Calculated properties

Formula & Symmetry & Case & Functional & Remark & Result \\
\hline
AsS2 & #164 & - & HSE06+D3(BJ) & - & ΔE_f -0.03 eV atom⁻¹ \\
Cu7Ag2 & #162 & - & GGA-PBEsol & without LO-TO splitting & highest Γ-point phonon frequency 234 cm-1 \\
HgCu4S5 & #82 & - & r2SCAN meta-GGA & - & reflectance (589 nm) 65.12 %; optical constant n at 589 nm 0.340; optical constant k at λ = 589 nm 1.450; optical constant n at 193 nm 2.516; optical constant k at λ = 193 nm 2.046 \\
Sr2UCu2S5 & #12 & sheared by +4.5% between the [001] and [010] axes & HSE06 hybrid DFT & - & maximum local spin moment 2.050 μB \\